First-principles data

compound & symmetry & system & functional & distance from the Pb atom to its nearest neighbour, Te (charge +2) [Å] & displacement of the Pb atom from the lattice site (charge +2) [Å] \\
\hline
ZnTe & F-43m, #216 & point defect Pb(Zn) & r²SCAN+rVV10 & 2.85 & 0.12 \\